formula	symmetry	case	theory	result
Ca5BiO5	P4/mmm	-	rev-vdW-DF2	V/N 15.8 Å³/atom
NF3·HF	P-1	-	r2SCAN+rVV10	rigidity modulus 4 GPa; E 10 GPa
ErHS	P-6m2	-	DFT (r2SCAN)	ΔEf -1.78 eV/atom
BeTiBO4	Aea2	-	r2SCAN+U	calculated lowest direct bandgap 1.95 eV
Tl6PbBr8	R-3	-	a photodiode's simulation (drift-diffusion, with HSE06's gap and AMSET on r2SCAN's bands)	bandwidth (BW) as a photodiode 0.29 GHz; η × f_3dB 0.29 GHz; J_sat 44.7 A/cm²; QE at 266 nm 100 %
Cu5Zn3FeS9	P31m	-	DFT (r2SCAN)	V/N 18.2 Å³/atom
CsInSi7Te12	P1	-	Boltzmann equation in r2SCAN	ratio of coherence conductivity κc to total lattice thermal conductivity κL at 300 K (BTE with the r2SCAN functional) 56.75 %; κL anisotropy (max/min) at 300 K from the r²SCAN phonon BTE 1.13; minimum principal component of κph(300 K) from the BTE at the r²SCAN level 0.15 W m-1 K-1; average frequency-normalised phonon linewidth at 300 K (Boltzmann transport, r2SCAN) 6.18 %; mean phonon thermal conductivity at 300 K calculated with the r2SCAN functional 0.16 W m-1 K-1
CsGaOF2	Pbcm	-	hybrid DFT (HSE06)	ΔEf -2.53 eV/atom
LiMo4N5	R3m	-	linear response in r2SCAN	total EPC strength 1.20
CsIrTaO6	Imma	temperature: 300, mass of: Cs, mass: 60.0	Boltzmann equation in r2SCAN, with Cs's mass set to 60	mean relative phonon linewidth at 300 K (BTE, r2SCAN, one element's mass changed) 2.19 %; relative coherence contribution to the lattice thermal conductivity at 300 K (BTE, r2SCAN, one element's mass changed) 9.90 %; four-phonon scattering fraction for heat-carrying modes at 300 K from the Boltzmann transport equation with r2SCAN and an altered atomic mass for one element 16.9 %; Λ50 at 300 K (phonon BTE, r2SCAN, mass of one element changed) 14.1 nm
B20 RuGe	P213	-	DFT (r2SCAN)	crystal density 10.09 g/cc; cohesive energy of the solid 5.35 eV/atom
Li9O4	P-31m	-	DFT (r2SCAN)	ΔEf -1.78 eV/atom
CrTiNbO6	P3	-	DFT (r2SCAN)	incompressibility 193 GPa
Cu6Cr3RhMo4O24	C2/c	-	DFT (r2SCAN)	rigidity modulus 114 GPa; E 291 GPa
NaSrCaGeN3	C2/m	(11-1) surface	DFT (r2SCAN)	ionization potential (IP) 2.88 eV
Ca2ScNbSi2O10	P-1	-	PBE0	net magnetization 0.00 Bohr magnetons per atom